Computed values

When monoclinic In8Ga4Sb5P7 (space group #5) is calculated with DFT (LDA) (remark: doubtful: it includes the strain energy of another functional's geometry), the formation energy referenced to the P-4m2 phases of In2GaP3 and In2GaSb3 is 44.05 meV per atom. We ran DFT-HSE06 on In4Ga2SbP5 (space group C2) (remark: doubtful: it includes the strain energy of another functional's geometry) and found that its formation energy referenced to the P-4m2 phases of In2GaP3 and In2GaSb3 is 31.93 meV per atom.